At the r²SCAN level, the Ta$_{3}$WIr$_{4}$(112) surface [Pmmm] (Ta$_{3}$WIr$_{4}$-terminated, with Ta$_{3}$WIr$_{4}$ beneath) shows a half the trace of the surface stress tensor (tensile positive) of 3.9 N/m. According to r²SCAN+U, the ilmenite CoMnO$_{3}$(0001) surface (Co-terminated, with 3 O beneath) has an out-of-plane displacement of outer cobalt atoms (positive away from the slab centre) of -0.46 Å. According to r²SCAN, Al at infinite dilution in YCu$_{6}$O$_{8}$ [Fm$\bar{3}$m] (remark: it replaces Y) has an E$_{sol}$ at the solubility limit of 1.64 eV and a solute-induced volume change of -16.8 Å³ per solute atom. At the r²SCAN+rVV10 level, the Tb$_{5}$Sb$_{3}$(10$\bar{1}$1) surface [P6$_{3}$/mcm] (terminated by 2 Tb, with Sb beneath) shows a workfunction of 3.01 eV. At the r²SCAN level, Ir at infinite dilution in pentlandite-type Co$_{8}$RhS$_{8}$ (remark: it replaces Rh) shows an E$_{sol}$ at the solubility limit of 0.29 eV and a solute-induced volume change of -1.2 Å³ per solute atom. At the r²SCAN level, the Ba$_{2}$Cu$_{3}$O$_{4}$Cl$_{2}$(001) surface [I4/mmm] (terminated by half a layer of Cl, with Ba beneath) shows a magnetization integrated within the sphere around each topmost Cu atom of 0.54 μB. At the HSE06 level, the NaCl(110) surface (NaCl-terminated, with NaCl beneath, from the bulk band edges) shows an ionization energy of 7.62 eV. Measurements on NaCl (Fm-3m) find an ionisation energy of 8.54 eV (photoelectric threshold). At the r²SCAN+rVV10 with HSE06 band edges level, a vacancy on the Ag sublattice ($\mathrm{V_{Ag}}$) in AgGaTeSe [Cc] shows a (0/-) charge transition level above the VBM of 0.03 eV and a (0/-) charge transition level below the CBM of 1.26 eV.